Computed values

FeK3Rb3Br8 (space group C2/m) was studied in r2SCAN+U+rVV10, where its nearest neighbours (Fe–Br) equals 2.69 Å, its nearest neighbours (K–Br) equals 3.23 Å and its nearest neighbours (Rb–Br) equals 3.35 Å.
Within r2SCAN+rVV10, C10H17NO5S (space group C2) is found to have a nearest neighbours (H–O) of 0.98 Å, a nearest neighbours (H–N) of 1.03 Å, a nearest neighbours (C–H) of 1.08 Å, a nearest neighbours (C–C) of 1.39 Å and a nearest neighbours (O–S) of 1.45 Å.
C4H6HgN8S2 (space group P2_1/c) was studied in r2SCAN+rVV10, where its nearest neighbours (C–H) equals 1.09 Å, its nearest neighbours (N–N) equals 1.29 Å, its nearest neighbours (C–N) equals 1.33 Å, its nearest neighbours (C–S) equals 1.73 Å and its nearest neighbours (Hg–S) equals 2.41 Å.
Within r2SCAN+U, Co3MgLi4O8 (space group C2/m) is found to have a nearest neighbours (Co–O) of 1.88 Å, a nearest neighbours (Mg–O) of 2.00 Å and a nearest neighbours (Li–O) of 2.03 Å.
Within DFT (r2SCAN), Li6NClF2 (space group C2/m) is found to have a nearest neighbours (Li–F) of 1.85 Å, a nearest neighbours (Li–N) of 1.91 Å and a nearest neighbours (Li–Cl) of 2.44 Å.
Zn4AuNi2 (space group I4/mmm) was studied in DFT (r2SCAN), where its nearest neighbours (Au–Zn) equals 2.54 Å and its nearest neighbours (Ni–Zn) equals 2.54 Å.
Within DFT (r2SCAN), GaPdNiTi (space group F-43m) is found to have a nearest neighbours (Ni–Ga) of 2.61 Å, a nearest neighbours (Ti–Ni) of 2.61 Å and a nearest neighbours (Ti–Pd) of 2.61 Å.
Within r2SCAN+rVV10, La4AsSe2S (space group P2/m) is found to have a nearest neighbours (La–S) of 2.96 Å, a nearest neighbours (La–As) of 2.99 Å and a nearest neighbours (La–Se) of 3.06 Å.
Within DFT (r2SCAN), Ag3TeS (space group P-1) is found to have a nearest neighbours (Ag–S) of 2.45 Å and a nearest neighbours (Ag–Te) of 2.77 Å.
Within DFT (r2SCAN), RaEuSi4N7 (space group P63mc) is found to have a nearest neighbours (Si–N) of 1.71 Å, a nearest neighbours (Eu–N) of 2.37 Å and a nearest neighbours (Ra–N) of 3.03 Å.
GaZn2Ir4Hf (space group P4/mmm) was studied in DFT (r2SCAN), where its nearest neighbours (Ir–Ga) equals 2.61 Å, its nearest neighbours (Ir–Zn) equals 2.61 Å and its nearest neighbours (Hf–Ir) equals 2.71 Å.
Within DFT (r2SCAN), Zr4Mo3 (space group P6/mmm) is found to have a nearest neighbours (Mo–Mo) of 2.62 Å and a nearest neighbours (Zr–Zr) of 2.75 Å.
Within DFT (r2SCAN), Pd4YAs2 (space group Cmmm) is found to have a nearest neighbours (Pd–As) of 2.42 Å and a nearest neighbours (Y–Pd) of 3.16 Å.
PuCsSe2 (space group R-3m) was studied in r2SCAN+rVV10, where its nearest neighbours (Pu–Se) equals 2.95 Å and its nearest neighbours (Cs–Se) equals 3.60 Å.
K2SiO2(OH)2·5H2O (space group P2_1) was studied in r2SCAN+rVV10, where its nearest neighbours (H–O) equals 0.97 Å, its nearest neighbours (Si–O) equals 1.61 Å and its nearest neighbours (K–O) equals 2.63 Å.
Within r2SCAN+rVV10, C14H11NO3S (space group P-1) is found to have a nearest neighbours (H–O) of 0.98 Å, a nearest neighbours (H–N) of 1.02 Å, a nearest neighbours (C–H) of 1.08 Å, a nearest neighbours (C–O) of 1.23 Å, a nearest neighbours (C–C) of 1.37 Å and a nearest neighbours (C–S) of 1.70 Å.
K2IrCl5·H2O (space group Pnma) was studied in DFT (r2SCAN), where its nearest neighbours (O–H) equals 0.98 Å, its nearest neighbours (Ir–O) equals 2.08 Å, its nearest neighbours (H–Cl) equals 2.13 Å, its nearest neighbours (Ir–Cl) equals 2.33 Å and its nearest neighbours (K–Cl) equals 3.21 Å.
Within DFT (r2SCAN), La3NaSiS7 (space group P6_3) is found to have a nearest neighbours (Si–S) of 2.10 Å, a nearest neighbours (Na–S) of 2.76 Å and a nearest neighbours (La–S) of 2.93 Å.
C10H6I2 (space group Cc) was studied in r2SCAN+rVV10, where its nearest neighbours (C–H) equals 1.08 Å, its nearest neighbours (C–C) equals 1.38 Å and its nearest neighbours (C–I) equals 2.07 Å.
GeO2 (space group I-42d) was studied in DFT (r2SCAN), where its nearest neighbours (Ge–O) equals 1.74 Å.
Within r2SCAN+rVV10, RbZnScSe3 (space group Cmcm) is found to have a nearest neighbours (Zn–Se) of 2.41 Å, a nearest neighbours (Sc–Se) of 2.73 Å and a nearest neighbours (Rb–Se) of 3.42 Å.
Within DFT (r2SCAN), Nb3Ta2O12 (space group Pbcn) is found to have a nearest neighbours (Nb–O) of 1.84 Å and a nearest neighbours (Ta–O) of 1.95 Å.
SrRhGeN (space group P4/nmm) was studied in DFT (r2SCAN), where its nearest neighbours (Ge–N) equals 1.80 Å, its nearest neighbours (Rh–Ge) equals 2.42 Å and its nearest neighbours (Sr–N) equals 2.51 Å.
Within r2SCAN+rVV10, C16H14Cl2N2O2 (space group P-1) is found to have a nearest neighbours (H–O) of 1.02 Å, a nearest neighbours (C–H) of 1.08 Å, a nearest neighbours (C–N) of 1.31 Å, a nearest neighbours (C–O) of 1.34 Å, a nearest neighbours (C–C) of 1.38 Å and a nearest neighbours (C–Cl) of 1.74 Å.